compound & symmetry & system & method & remark & result \\
\hline
gas-phase reaction Ge(NEt2)4 + H2S → Ge(NEt2)3(SH) + HNEt2 & - & - & transition-state theory on ωB97M(2)//PBE0-D3(BJ) & not checked against measurements; a lower saddle may have been missed; the barrier from the reactants' complex may be much higher & log10 of the rate per molecule in s⁻¹ under 100 Pa of the co-reactant (200 °C) -10.8; log10 of the rate per molecule in s⁻¹ under 100 Pa of the co-reactant (300 °C) -8.7; log10 of the rate per molecule in s⁻¹ under 100 Pa of the co-reactant (400 °C) -7.2 \\
anatase TiO2 & - & (112) film at 0% biaxial strain, space group I41/amd & HSE06 on r²SCAN+rVV10 geometries & not checked against measurements & theoretical band gap 3.69 eV \\
CH$_3$C(O)$_2$CHC(CH$_3$)O* dissociation into CH$_3$C(CH)O* and CH$_3$C(O)O* on Co(0001) & - & - & RPBE//rev-vdW-DF2 & - & activation barrier from the adsorbed reactant 0.35 eV \\
clean Mo(110) & - & N atom (in NH2; bonded to 2 H, and to 2 Mo of the surface) of the adsorbed product of the step NH3 → NH2* + H* (NH3 dissociates at a bond to H), surface coverage 0.89 nm⁻² & PBEsol ΔSCF on r²SCAN+rVV10 geometries & not checked against measurements; the product may have lower forms & core-level N 1s binding-energy shift (relative to N bonded to 3 H in gaseous NH3, after adding the adsorbate-free surface's work function) -2.65 eV \\
process SnH$_2$Cl(g) + e⁻ → SnHCl(g) + H⁺(g) + 2e⁻ & - & - & B2GP-PLYP-D3(BJ)//ωB97X-D3(BJ) & not checked against measurements & thermochemical threshold energy at 0 K 15.04 eV \\
monoclinic gallium oxide & - & Ar$_\text{i}$ diffusion, path: the lowest for long-range travel along one line, charge 0 & HSE06 & not checked against measurements & lowest principal value of the saddle's elastic dipole less the ground state's orientation average (positive if it expands the crystal) -5.3 eV; middle principal value of the saddle's elastic dipole less the ground state's orientation average (positive if it expands the crystal) 0.8 eV; highest principal value of the saddle's elastic dipole less the ground state's orientation average (positive if it expands the crystal) 6.3 eV \\
tetragonal Hf$_{0.5}$Zr$_{0.5}$O$_2$:Si (P42/nmc, Si at 6.25% of cations) & - & epitaxially strained to the (111) plane of the polar phase at +2% biaxial strain, in its own lowest-energy orientation, single Hf$_{15}$Zr$_{15}$Si$_2$O$_{64}$ SQS & r²SCAN+rVV10 & the tetragonal cell is distorted, and is tetragonal only on average & mean Bader charge of Si 3.31 e; mean Bader charge of Hf 2.73 e; mean Bader charge of Zr 2.70 e; mean Bader charge of O -1.38 e \\
oxygen atom at a regular site near the amorphous HfO$_2$/amorphous In$_3$GaZn$_2$O$_8$ interface & - & 0.1 Å into the amorphous HfO2 from interface 2, total charge +1, reaction: O-H → H on another O, sought towards the channel's middle & r²SCAN + harmonic transition-state theory & one path at one site in one model; may include a change elsewhere in the stack; only H's modes are counted, with one too many at the saddle; no tunnelling; not checked against measurements & kinetic isotope effect on the forward rate, hydrogen over deuterium (at 125 °C) 1.2; kinetic isotope effect on the forward rate, hydrogen over deuterium (at 400 °C) 1.2; kinetic isotope effect on the reverse rate, hydrogen over deuterium (at 125 °C) 1.3; kinetic isotope effect on the reverse rate, hydrogen over deuterium (at 400 °C) 1.2 \\
amorphous In-Ga-Zn-O (In:Ga:Zn = 2:1:1) & - & O atom (bonded to 3 In and 1 Zn; 3.12 Å from the defect) at an O vacancy holding one H (charge +1; as H on metal; the missing O was bonded to 3 In and 1 Zn; nearest metals Zn at 1.9 Å, In at 2.1 Å, In at 2.5 Å, In at 2.6 Å and Zn at 3.5 Å) & HSE06 on r²SCAN geometries & such values missed their lab check; a learned potential made the glass & quadrupole coupling C_Q of ¹⁷O 1.70 MHz \\
bixbyite indium oxide & Ia$\bar{3}$, no. 206 & point defect O$_\text{i}$, net spin moment: 1 μB for charge +1, 0 μB for charge 0 & HISS & - & mass-weighted displacement ΔQ between the charge states (+1/0) 3.03 amu^½ Å; largest displacement of an atom between the charge states (+1/0) 0.31 Å \\
H_i defect in amorphous Ga-Zn oxide, cation ratio Ga:Zn = 1:2 & - & sample #6, 156 atoms & HSE06 + transition-state theory with r²SCAN prefactors & a learned potential made the glass; the activation energy is too high, to judge by measurements; a lower path may be missing & log10 of the defect's diffusivity in cm²/s (charge +1, at 100 °C) -17.1; log10 of the defect's diffusivity in cm²/s (charge +1, at 200 °C) -13.6; log10 of the defect's diffusivity in cm²/s (charge +1, at 300 °C) -11.3; log10 of the defect's diffusivity in cm²/s (charge +1, at 400 °C) -9.7 \\
F on graphene (one adsorbed atom) & - & - & r²SCAN+rVV10 & - & distance to the nearest C atom (at its lowest site) 1.52 Å; height above the clean surface's outermost atom (at its lowest site) 1.97 Å; Bader charge (at its lowest site) -0.60 e; magnitude of its Hirshfeld spin moment (at its lowest site) 0.02 μB \\
zinc-blende indium phosphide & F$\bar{4}$3m, no. 216 & point defect As$_\text{P}$, 1 × 10²⁰ neutral defects per cubic centimeter & HSE06 (partly with r²SCAN force constants) + T-matrix and Boltzmann transport & the same calculation in r2SCAN missed its lab check & lattice thermal conductivity at 300 K (free paths limited by boundaries to 20 nm) 4.79 W/(m K); lattice thermal conductivity at 300 K (free paths limited by boundaries to 100 nm) 12.5 W/(m K); lattice thermal conductivity at 300 K (free paths limited by boundaries to 1000 nm) 29.4 W/(m K) \\
clean W(110) & - & bis(tert-butylimido)bis(dimethylamido)molybdenum adsorbed on a full inhibitor layer of (dimethylamino)trimethylsilane (bound by SiMe3(NMe2) → SiC5H14N* + ½ H2; 2.0 per nm²), less one molecule per cell,, cell footprint 1.48 nm², gas pressure set to 10 Pa & transition-state theory on rev-vdW-DF2//r²SCAN+rVV10 & not checked against measurements; the inhibitors move aside, over an unknown barrier; with estimated vibrations & log10 of the equilibrium fractional coverage by the intact molecule, ignoring reactions (250 °C) 0.0 \\
reaction O2* → 2 O* on Ru(0001) precovered with 1.3 dmbd per nm² & - & 1.59 nm² cell, dmbd: 2,3-dimethylbutadiene & r²SCAN+rVV10//rev-vdW-DF2 & the same calculation in rev-vdW-DF2 missed its lab check on clean surfaces' barriers & reverse activation barrier from the separately adsorbed products 4.32 eV \\
wurtzite aluminum nitride & P6$_3$mc, no. 186 & point defect Ge$_\text{Al}$, charge 0, spin 1/2, about Cs symmetry, nucleus: Al with 4 N at 1.89 to 1.91 Å, 2.94 Å from the atom with the most spin, mean of 2 alike & PBEsol on HSE06 geometries & this charge is never the stable one; the isotropic part lacks core polarization & isotropic ²⁷Al hyperfine coupling a -5.98 MHz; axial ²⁷Al hyperfine coupling b (A∥ = a + 2b) 1.11 MHz \\
the aqueous cleavage of the Si-Si bond of Si(OSiH3)(SiH3)2-SiH3 (a cluster model of silicon under its native oxide) by F⁻ & - & 3 further explicit waters, etchant at 1 mol/L, associative path & ωB97M-V/C-PCM//B3LYP-D4 & this method missed its lab check & Gibbs energy of the reactant complex relative to the separated reactants (25 °C) 23.0 kJ/mol; Gibbs energy of the first transition state relative to the separated reactants (Si-F forms, 25 °C) 47.2 kJ/mol; Gibbs energy of the first intermediate relative to the separated reactants (adduct, 25 °C) 30.8 kJ/mol; Gibbs energy of the second intermediate relative to the separated reactants (with the bond broken and a new group on the center, 25 °C) 56.8 kJ/mol; Gibbs energy of the third transition state relative to the separated reactants (2 H transfers, 25 °C) 83.5 kJ/mol; Gibbs energy of the product complex relative to the separated reactants (25 °C) -64.7 kJ/mol \\
helium–lead neutral-atom pair in isolation & - & lowest electronic state found, classical scattering, repulsive part of the potential, vs. center-of-mass energy & scalar-relativistic ωB97M-V & not checked against measurements & momentum-transfer cross section (at 100 eV) 1.98 Å²; momentum-transfer cross section (at 300 eV) 1.01 Å²; momentum-transfer cross section (at 1000 eV) 0.429 Å²; momentum-transfer cross section (at 3000 eV) 0.170 Å² \\
hydrolysis of the Si–C bond of Si(OH)$_3$-CH$_3$ (a low-k organosilicate cluster model) in aqueous solution & - & in pure water, 3 extra waters treated explicitly, direct reaction without adduct formation, not the most favorable pathway found & ωB97M-V/SMD//B3LYP-D4 & this method missed its lab check & Gibbs energy barrier at 25 °C (largest rise from the reactants or any minimum reached first) 209.2 kJ/mol \\
CH3CHCH adsorbed on Si-terminated NiSi2(111) & - & - & rev-vdW-DF2 & - & shortest bond from adsorbate C to surface Si 1.86 Å; C-H bond length within the adsorbate 1.10 Å; longest C-C bond length within the adsorbate 1.49 Å \\
the reaction Rh(EtCp)(CO)2(g) + 37/4 O2(g) → Rh(s) + 7 CO2(g) + 2 CO(g) + 9/2 H2O(g) & - & - & ωB97M-V with measured sublimation enthalpies & this method missed its lab check & reaction enthalpy at 298 K -39.38 eV \\
polar orthorhombic HfO$_2$ (space group 29) with cation-site Al at 6.25% and compensating O vacancies on 1.56% of the O sublattice & - & epitaxially strained to the (111) plane of the polar phase at +3% biaxial strain, in its own lowest-energy orientation, single Hf$_{30}$Al$_2$O$_{63}$ SQS & r²SCAN+rVV10 & not checked against measurements; the best-oriented polar phase is strongly distorted & energy relative to the monoclinic film 41.9 meV per formula unit \\
clean Cu(111) & - & reaction Hf(OtBu)4 → C16H35HfO4* + H* (by C-H scission; Hf(OtBu)4 = tetrakis(tert-butoxo)hafnium) at a full inhibitor layer of pyridine (bound by pyridine → C5H4N* + ½ H2; 4.7 per nm²), less one molecule per cell,, cell footprint 1.48 nm², gas pressure set to 10 Pa & transition-state theory on optB88-vdW//r²SCAN+rVV10 & not checked against measurements; with estimated vibrations & Arrhenius activation energy of the reaction from the adsorbed state (250 °C) 1.71 eV; log10 of the rate constant of the reaction from the adsorbed state in s⁻¹ (250 °C) -4.9; log10 of the reverse rate constant in s⁻¹ (250 °C) 9.4; log10 of the reaction probability per collision (250 °C) -14.7 \\
the gas-phase dissociative electron attachment e⁻ + Mo(C2H4)(CO)5 → Mo(C2H4)(CO)4⁻ + CO & - & - & PBE0-D3(BJ)//ωB97X-D3(BJ) & not checked against measurements & thermochemical threshold energy at 0 K -0.13 eV \\
gas-phase reaction InMe2(NH2) → InMe(NH2) + Me & - & - & PBE0-D3(BJ) & not checked against measurements & bond dissociation enthalpy at 298 K 259.0 kJ/mol; reaction entropy at 298 K and 1 bar 158 J/(mol K) \\
amorphous In-Ga-Zn oxide (In:Ga:Zn = 2:2:1) & - & In atom (bonded to 5 O; 3.75 Å from the defect) at interstitial H (charge -1; as H on metal; nearest metals In at 1.8 Å, Ga at 2.7 Å, In at 2.9 Å, Ga at 3.3 Å and Ga at 3.7 Å) & HSE06 on r²SCAN geometries & such values missed their lab check, which had only other elements; a learned potential made the glass; usually not the lowest form at this charge; includes a lasting rearrangement of the glass & quadrupole coupling C_Q of ¹¹⁵In 150 MHz \\
the gas-phase dissociative ionization e⁻ + W(CO)3(PH3) → W(CO)2(PH3) + CO⁺ + 2 e⁻ & - & - & r²SCAN-D4//ωB97X-D3(BJ) & not checked against measurements & thermochemical threshold energy at 0 K 16.46 eV \\
MoSi$_2$ (molybdenum disilicide) & I4/mmm, no. 139 & random vacancies on the Mo sublattice, 3.2 defects per 100 lattice sites, i.e. 10% of the Mo sublattice & PBEsol & - & density of states at the Fermi level 0.088 states/(eV atom) \\
gaseous OsMe3 & - & name: trimethylosmium & CCSD(T)//ωB97X-D3(BJ) & not checked against measurements & vertical ionization energy 7.28 eV; adiabatic ionization energy 7.18 eV; vertical electron affinity 0.90 eV; adiabatic electron affinity 0.98 eV; anion vertical detachment energy 0.95 eV \\
RhSi & P213 & free-standing 0.64 nm diameter [111] nanowire, 20 atoms per repeat, as Rh10Si10, 300 K, current along the wire & PBEsol on rescaled r²SCAN geometries & not checked against measurements; gapped, so only thermal carriers conduct and the value is very unsure & ballistic conductance 0.348 G₀; ballistic conductance per cross-sectional area 0.0854 ×10¹⁵ S/m²; ratio to the bulk's ballistic conductance per area 0.833; ratio to the bulk's conductivity (at the same constant relaxation time) 0.423 \\
carbon–xenon neutral-atom pair in isolation & - & lowest state found, E(AB) − E(A) − E(B) & scalar-relativistic ωB97M-V & not checked against measurements & interaction energy (0.45 Å apart) 944.4 eV; interaction energy (0.5 Å apart) 708.2 eV; interaction energy (0.6 Å apart) 410.6 eV; interaction energy (0.7 Å apart) 250.8 eV; interaction energy (0.8 Å apart) 162.3 eV; interaction energy (0.9 Å apart) 108.7 eV \\
the reaction Rh(acac)2* → Rh(CH3C(O)CC(CH3)O)(acac)* + H* on Al/Rh-terminated RhAl(110) & - & acac: acetylacetonate & rev-vdW-DF2 & this method puts whole depositions too far uphill & reaction energy (each species adsorbed separately) -0.35 eV \\